With CAM-B3LYP, we obtain for AgAl2CuTe4 (space group I-4) (+3% (100) biaxial strain, out-of-plane dimension fixed) a computed smallest direct gap of 4.223 eV.
Calculations on CaFH2Rb (space group P4/mmm) with r2SCAN-L yield a computed smallest direct gap of 3.440 eV.
Measurements on O4SiZn2 (willemite, R-3) find a band gap of 5.4 eV. With DD-r2SCANH, we obtain for O4SiZn2 (space group P-3m1) a computed smallest direct gap of 5.949 eV.
With HSE06, we obtain for stannite Ag2CdSe4Sn a computed smallest direct gap of 0.698 eV.